GGA-PBEsol gives a single Co adatom at an A step (with a square microfacet) of Pt(111) a d(Pt)_min at the bottom of the step of 2.43 angstrom, a Bader charge at the foot of the step of 0.56 e and a magnitude of the Hirshfeld-partitioned spin moment at the step foot of 2.23 μB.